compound, space group, system, theory, remark, mean electron effective mass [electron masses]
I5 K1 Rb4, "I4/mmm, #139", -, DFT-LDA, -, 0.32
In1 S6 Sb3, "P2₁/m, #11", "nanosheet, number of layers: 2", DFT-LDA, "doubtful: the cells may differ in a second way, such as a distortion that only some of them made, so their differences needn't come from the stated change", 0.35
Ni1 O8 Pt3, "P3̄m1, #164", -, r2SCAN+rVV10, doubtful, 1.89
Ag2 F4 O1 Ru1 S1, "Cm, #8", -, r2SCAN+rVV10, doubtful, 1.27
Ag2 Ba1 S1 Se1 Sn1 Te2, "P1, #1", -, r2SCAN meta-GGA, -, 0.44
Ge1 Se4 Sn1, "C2/c, #15", -, r2SCAN meta-GGA, doubtful, 0.35
Cs5F4Cl, C2/m, -, HISS, -, 0.43
Mo1 S12 Sr2 W3, "C2, #5", -, DFT (PBEsol), -, 0.45
Hf1 O8 Si1 Zr2, "I4̄, #82", -, N12, -, 3.29
Cd2 Hf1 O6 Ti1, "R3, #146", -, WC, -, 0.68
Cu2 Li1 S4 Ta1, "P4̄2m, #111", -, DFT (PBEsol), -, 1.06
Cs2LaBiSe4, P2/m, -, LAK, -, 0.38
Ba1 Cl2 H1, "P2/m, #10", -, rSCAN, -, 0.62
Cs2 I4 Te1, "I4/mmm, #139", -, TASK, -, 0.87
As2 Ca1 O8 Sr2, "R3̄m, #166", -, DFT (PBEsol), -, 0.41
I6 Rb2 Re1, "Fm3̄m, #225", -, HSE12, not the ground state, 1.05